Simulation summary

compound & space group & system & observed & functional & remark & result \\
\hline
Ca$_5$Hg$_6$O$_{11}$(110) surface & Cmcm & - & - & r²SCAN & - & specific surface energy 0.73 J/m2 \\
Sr$_6$Mg$_{23}$Bi & Fm$\bar{3}$m & - & - & r2SCAN, Reuss's bound at 300 K & - & r2SCAN Reuss-averaged bulk modulus at 300 K 28.3 GPa \\
ScTc2SiC & Cmcm & (110) surface & - & r²SCAN & - & work function Φ 3.36 eV \\
BeAl$_2$Ta$_2$O$_9$ & Cc & - & - & r²SCAN & - & calculated E$_g$^dir 4.32 eV; calculated band-gap energy (incl. SOC) 3.97 eV \\
Cs5Co9CuAs10 & I-4 & - & - & r²SCAN & - & magnetic moment per atom 0.00 μ_B/atom \\
LuS2 & P21/c & - & - & r²SCAN & - & G-modulus 50 GPa; tensile modulus 125 GPa \\
Nd3Ga5O12 & Ia-3d & - & - & HSE06 & 4f levels left out & calculated E$_g$^dir 4.95 eV \\
GaAl3O6 & Ia-3 & - & - & r²SCAN & - & formation energy from the elements -2.95 eV per atom \\
MnCo$_3$Al$_2$ & P4/mmm & - & - & r²SCAN & - & formation energy from the elements -0.39 eV per atom \\
Sr2MgCdSn4O12 & R3 & - & - & HSE06 & - & calculated band gap E$_g$ 3.92 eV \\
LiSr$_2$Ge$_6$ & Amm2 & - & - & r²SCAN & - & magnetic moment per atom 0.00 μ_B/atom \\
Al$_7$Si & Fm$\bar{3}$m & - & - & r²SCAN & - & bulk modulus B 91 GPa \\
FeAl2N3 & I-4m2 & (100) surface & - & r²SCAN & - & specific surface energy 2.23 J/m2 \\
PdSi$_3$As$_4$ & I$\bar{4}$2m & - & - & r²SCAN & - & magnetic moment per atom 0.00 μ_B/atom \\
RbErBeCl$_6$ & P3 & - & - & HSE06, on the structure from r2SCAN+rVV10 & - & high-frequency dielectric constant (HSE06) 2.51 \\
Cs2AgSbTe4 & Fddd & - & - & r²SCAN & - & formation energy from the elements -0.61 eV per atom \\
CaTi2NbIn2 & P4/mmm & double counting: fixed, kelvin: 600 & - & r2SCAN+DMFT at 600 K with a fixed double counting & - & proportion of states on the magnetic ions at the poorer edge of the DMFT band gap, defined as 0 if the gap is absent or set by a broad band 0.00 % \\
Hg$_4$ZnAs$_2$Br$_4$ & I$\bar{4}$ & wavelength: 355, thickness: 2000, diameter: 80, bias: 5, gap: HSE06, bands: semilocal & - & AMSET (on r2SCAN's bands) & without piezoelectric scattering & electron mobility in the photodiode 35.0 cm2/V·s; hole mobility in the photodiode 0.4 cm2/V·s \\
LiVO$_3$ & R3c & - & LiVO3 (monoclinic, C2/c): density 3.0005 g/cm³ & r²SCAN & - & density 3.73 g/cm^3; energy relative to competing phases 26 meV/atom; E$_{coh}$ per atom 5.46 eV per atom \\
Nd$_{14}$Cu$_2$P$_6$S$_7$(10$\bar{1}$0) surface & P6$_3$/mmc & - & - & r²SCAN & - & specific surface energy 1.51 J/m2 \\
CaAg$_2$Si$_2$(111) surface & Pmma & - & - & r²SCAN & - & specific surface energy 0.90 J/m2 \\
LiCu$_2$O$_3$ & Pmmn & - & - & r²SCAN & - & atomic volume 9.6 Å³ per atom \\
ScAsSe$_2$S & P6$_3$/m & carriers: electrons & - & HSE06 & - & smallest vertical energy difference, up to 5 eV, between the electron band and the next band near the conduction band edge in HSE06 0.01 eV; limited electron density-of-states effective mass (HSE06) 1.35 m₀ \\
Tl$_2$GeTe$_3$ & P2$_1$/c & temperature: 600, bands: hse06, carriers: holes, doping: 19 & - & AMSET without the carriers' screening of phonons (r2SCAN's bands fitted to HSE06's, with spin-orbit coupling) & - & μ$_h$ (AMSET, 600 K) 29 cm2/V·s; AMSET hole mobility along the second-best axis at 600 K 23 cm2/V·s; polar optical phonon (POP) fraction of intrinsic hole scattering at 600 K 96 %; polar optical phonon scattering rate of holes in the pure crystal at 600 K 126.4 per ps; AMSET-calculated mobility at 600 K for a hole concentration of 10¹⁹ cm⁻³ 28 cm2/V·s; p-type conductivity at p = 10¹⁹ cm⁻³ and 600 K (AMSET) 44 S/cm \\
Li$_2$Cd$_3$SiTe$_6$(010) surface & P1 & - & - & r²SCAN & - & specific surface energy 0.19 J/m2 \\
Zr$_7$Se$_{12}$ & P$\bar{3}$1m & - & - & r2SCAN, from the optical spectrum & - & intraband plasma energy ħω_p 2.25 eV \\
MnZr(BO3)2 & R-3 & temperature: 300 & - & Boltzmann equation in r2SCAN+U & without scattering by spins & directionally averaged κ$_L$ at 300 K (BTE, r2SCAN+U) 6.72 W/(m K); smallest eigenvalue of the κ$_{lat}$ tensor (r2SCAN+U, T = 300 K) 5.50 W/(m K); κ$_L$,max/κ$_L$,min at 300 K from the r²SCAN+U phonon BTE 1.33 \\
La$_3$CuO$_6$ & P2/m & - & - & HSE06 & - & BTE-calculated κ$_{latt}$ in the direction of easiest heat flow at 300 K (DFT-HSE06) 5.42 W/(m K) \\
SrC6F & P-6m2 & - & - & r²SCAN & - & resistivity ρ at 300 K 6.9 micro-ohm cm \\
HgIn & R$\bar{3}$m & - & - & r2SCAN+rVV10, from the Fermi surface & - & average unscreened plasma frequency 9.28 eV \\
MAX-phase Zr$_2$GaC & - & - & - & r²SCAN & - & G-modulus 95 GPa; tensile modulus 231 GPa \\
Zn$_7$CoTe$_8$ & P$\bar{4}$m2 & - & - & r2SCAN+rVV10 & - & calculated band gap E$_g$ 1.12 eV \\